Zn₂Cd₃Se₃STe in Cm was studied in HSE06, where its lowest optical phonon at the zone centre (negative if imaginary) equals 35.58 cm⁻¹.
Within PET-OMat-S (machine-learned potential), D022 InPd₃ (under 2.5 GPa) is found to have a lowest optical phonon at the zone centre (negative if imaginary) of 128.5 cm⁻¹.